amorphous InGaZnO4 (cooled at 270 K/ps), Zn atom (neighbours O at 1.93, 2.03 and 2.06 Å; H at 1.72 Å; nearest metal Ga at 2.78 Å; 1.72 Å from the defect) at an O vacancy holding one H (charge -1; as H on metal; the missing O was bonded to 2 In and 2 Zn; nearest metals Zn at 1.9 Å, In at 2.0 Å, In at 2.5 Å, Zn at 2.8 Å and In at 3.5 Å) by HSE06 on r2SCAN geometries (remark: such values missed their lab check; a learned potential made the glass; metals trap two of the electrons, and in HSE06 such forms are almost never as stable as charge +1; includes a lasting rearrangement of the glass) => quadrupole coupling C_Q of ⁶⁷Zn -20.4 MHz, field-gradient asymmetry η 0.72